Simulation summary

When LiRaP (space group P4/nmm) is calculated with r²SCAN+rVV10, the ρ is 5.63 g/cm³, the decomposition energy ΔEd (compound minus competing phases) is -31 meV per atom and the atomization energy per atom is 3.28 eV per atom.